Calculated properties

According to r2SCAN+rVV10, cubic BaF2(110) deposited on cubic ZnGa2O4(110) has a separation work of 0.931 J/m², a minimum interfacial distance of 1.98 Å and an interface dipole (ID) of -2.11 eV. According to r2SCAN+rVV10, cubic RbCaF3(110) deposited on trigonal B2O3(10-11), lattice match 4 has a separation work of 0.650 J/m², a minimum interfacial distance of 1.47 Å and an interface dipole (ID) of -1.07 eV. According to r2SCAN+rVV10, cubic Au(110) deposited on cubic Y2C3(110) has a separation work of 2.75 J/m², a minimum interfacial distance of 2.21 Å and a V_CPD of 2.02 eV. At the r2SCAN+rVV10 level, cubic Nb3Sn(110) deposited on cubic ZnS(110) (remark: this method failed a lab check: work of separation) shows a separation work of 2.93 J/m². At the r2SCAN+rVV10 level, P4/nmm CuMnAs(110) on P63mc AlN(0001)A (remark: this method failed a lab check: work of separation) shows a separation work of 2.09 J/m². At the r2SCAN+rVV10 level, cubic YB6(110) deposited on cubic KMgF3(110), lattice match 2 (remark: this method failed a lab check: work of separation) shows a separation work of 1.29 J/m². At the r2SCAN+rVV10 level, Fm-3m SrO(100) on P-4m2 Ga2AsP(001) [zincblende (100)] shows a separation work of 0.861 J/m², a minimum interfacial distance of 1.84 Å and an interface dipole (ID) of -1.83 eV. According to r2SCAN+rVV10, orthorhombic Ag2O3(010) deposited on rhombohedral Ga2O3(01-12) has a separation work of 1.71 J/m², a minimum interfacial distance of 1.95 Å and an interface dipole (ID) of 0.224 eV. At the r2SCAN+rVV10 level, tetragonal FeNi(100) deposited on orthorhombic MoO3(100) (remark: this method failed a lab check: work of separation) shows a separation work of 1.83 J/m². At the r2SCAN+rVV10 level, rhombohedral BiI3(01-12) deposited on orthorhombic Si2N2O(110) shows a separation work of 0.533 J/m², a minimum interfacial distance of 2.20 Å and an interface dipole (ID) of -0.478 eV. According to r2SCAN+rVV10, hexagonal GaS(0001) deposited on trigonal Te(10-10) has a separation work of 0.227 J/m², a minimum interfacial distance of 3.47 Å and an interface dipole (ID) of -0.0233 eV. According to r2SCAN+rVV10, Mo(110) on a Mo-terminated tungsten carbide-structured MoC(0001) substrate has an ideal work of separation (W_sep) of 5.71 J/m², a work of adhesion (capped at twice the metal surface energy) of 5.71 J/m², a contact angle (CA) of 46.1 deg and an interface spacing of 2.33 Å.